1. Cr adatom on free-standing monolayer InSe: HSE06 hybrid DFT (remark: such values missed their lab check) (0/+) donor level above the valence band 1.67 eV, (0/+) donor level below the conduction band 0.60 eV, vacuum-referenced (+1/0) charge transition level -4.76 eV, (-/0) acceptor level above the valence band 2.48 eV, (-/0) acceptor level below the conduction band -0.21 eV, vacuum-referenced (0/-1) charge transition level -3.95 eV
2. bare Ir(111), band of the skeletal bend at C bonded to three C and Pt (mixed with the rock of CH2 bonded to C and Ir; the 3rd highest in wavenumber of 3 such; one mode per cell) at the reacting site after the step Pt(MeCp)Me3 → C9H15Pt* + H* (Pt(MeCp)Me3 dissociates at a C-H bond of the ring's methyl), 1.0 nm² cell: r2SCAN+rVV10 (remark: such values missed their lab check in r2SCAN+rVV10; the product may have lower forms) harmonic vibrational wavenumber ν̃ 342 1/cm, ν̃_harm with H replaced by ²H 299 1/cm
3. Zn replacing Al at the coincident-site interface formed by Al-terminated θ-CuAl$_2$(001) and TiN(001), solute on an Al site, 1.0 Å from the interface, 0.72 nm²/solute, 1:4 matched surface cells, rotated 0°, TiN strained by 0.3%/0.3%: r2SCAN meta-GGA (remark: not checked against measurements; an idealized interface, with no sites tried inside the TiN) solute segregation energy, referenced to a substitutional site in bulk CuAl$_2$ (negative values favour segregation) -0.04 eV
4. reaction MoH2Cp2* → MoHCp2* + H* on Mo(110) precovered with 11.4 O per nm², cell cross-section 1.75 nm^2: RPBE//rev-vdW-DF2 (remark: the layer has a lower arrangement that the search missed; the barrier may be far too high, as the path may not begin at the reactant's lowest pose; the layer rearranges into a higher form than its reference, and a lower one may exist; only an estimate, as no saddle converged) transition-state energy relative to the gas-phase reactant 1.14 eV, ΔE$_a$,app (covered − clean), with gas-phase reference states 3.33 eV
5. gaseous Ti(NCO)(OMe)3, name: (isocyanato)trimethoxotitanium: G0W0@ωB97X-D3(BJ)//ωB97X-D3(BJ) (remark: not checked against measurements) binding energy of the occupied level numbered 1 from the HOMO, degenerate sets counted once 10.2 eV, binding energy of the occupied level numbered 2 from the HOMO, degenerate sets counted once 10.9 eV, binding energy of the occupied level numbered 3 from the HOMO, degenerate sets counted once 11.3 eV, binding energy of the occupied level numbered 4 from the HOMO, degenerate sets counted once 11.8 eV, binding energy of the occupied level numbered 5 from the HOMO, degenerate sets counted once 15.0 eV, binding energy of the occupied level numbered 6 from the HOMO, degenerate sets counted once 15.4 eV
6. CO adsorbed on Si-terminated MnP-type RhSi(011) (axes b < a < c) precovered with 15.2 Si per nm², 1.58 nm² cell: optB88-vdW//rev-vdW-DF2 (remark: the same calculation in rev-vdW-DF2 missed its lab check on clean surfaces; the surface itself rearranges) adsorption energy (negative values indicate binding) -0.87 eV, shift in adsorption energy vs. the clean surface (positive if weaker) 0.36 eV
7. MgO, $\mathrm{Ni_{Mg}}$ center, charge -1, spin 1/2, about D2h symmetry, nucleus: Ni with 6 O at 2.15 to 2.26 Å, part of the defect and with the most spin: r2SCAN on HSE06 geometries (remark: transition-metal guests' couplings missed their lab check; the orbital term is left out, and may be large) axial nickel-61 hyperfine coupling constant b (convention A∥ = a + 2b) -93.5 MHz
8. (10$\bar{1}$0) surface of AlN with one OH group bonded to each outermost aluminum and one hydrogen atom to each outermost nitrogen, band of the O-H stretch of hydrogen-bonded OH bonded to Al (one mode per cell) at the reacting site after the step O-H* + SiMe3(NMe2) → O-SiMe3* + HNMe2, supercell cross-section 0.9 nm²: DFT (PBEsol) (remark: the product may have lower forms) harmonic vibrational wavenumber ν̃ 3505 1/cm